{"formula": "ordered CdSe0.5Te0.5", "sg": "P3m1", "case": "under biaxial strain of -1.5% in the (11-20) plane", "xc": "DFT (LDA)", "cell volume per atom [Å³ per atom]": 29.8}
{"formula": "ordered W0.75Mo0.25S2", "sg": "P-6m2", "case": "under biaxial strain of -1.2% in the (0001) plane", "xc": "GFN1-xTB (tight binding)", "m_e* [m_e]": 0.99}
{"formula": "LiCuS", "sg": "F-43m", "xc": "GW (G0W0@PBE)", "computed direct band gap [eV]": 1.478}
{"formula": "ordered CuS0.5Se0.5", "sg": "P3m1", "case": "ε_[11-20] = -1.5%, uniaxial", "xc": "rev-vdW-DF2", "average Poisson strain [%]": 0.535}